Computed values

Pd13Ni2 [P-1], (010) surface, 12.6 Å film by GGA-PBEsol -> work function 5.01 eV
BiPd₆Ta [P4/mmm], Pt_Pd (next to 8 Pd and 4 Ta), 1 in 24 by r²SCAN -> density of states within about 0.4 eV of the Fermi level 0.527 states/eV per atom
BiS₃Sb₃Te₃, Sn_Bi in a sheet, 1 in 4 by DFT-LDA (remark: doubtful) -> net spin moment of the cell 0.000 μB, largest spin moment on one atom 0.000 μB
Pt₂Se₁₀Sn₂Ti [P3m1], Sb_Pt (site 1 of 2), 1 in 6 by r2SCAN+rVV10 -> lattice constant a 3.739 Å, lattice constant c 29.55 Å, mean distance from the doped site to its 6 nearest neighbours 2.713 Å, change in volume per atom 1.820 %
CuPtSc(110) surface [I4mm], 9.5 Å film by r²SCAN -> mean distance to the nearest neighbour 2.662 Å, distance between the film's outermost nuclei 7.327 Å, shortest distance between two atoms 2.611 Å
Ge₂LaNiZn [I-4m2], In_Zn, 1 in 5 by GGA-PBEsol -> density of states within about 0.4 eV of the Fermi level 0.287 states/eV per atom
Ta2Ru3Co3 [P-4m2], Nb substituting for Ta (next to 8 Co and 4 Ru), 1 in 8 by r²SCAN -> density of states within about 0.4 eV of the Fermi level 1.019 states/eV per atom
GePb₃Si₄Y₆ [P1] by PET-OMAD-S (machine-learned potential) -> shear modulus (Hill average) 19.89 GPa, Young's modulus (Hill average) 54.52 GPa, highest zone-centre vibration of the computed cell 381.9 cm⁻¹, Poisson's ratio (Hill average) 0.370, longitudinal speed of sound in a polycrystal 3.751 km/s, transverse speed of sound in a polycrystal 1.702 km/s